VCu [P4/mmm] | r2SCAN | C44: 117.4 GPa